DFT results

PBEsol run on PbSe, free-standing 2D crystal, +0.5% uniaxial strain in its plane, at right angles to a shortest lattice vector (remark: doubtful) finished: reciprocal of the direction-averaged inverse hole effective mass = 0.116 m₀
PBEsol run on In5Sn (R32), -1% biaxial strain in the (0001) plane finished: perpendicular strain ε⊥ along the (0001) normal = 1.212 %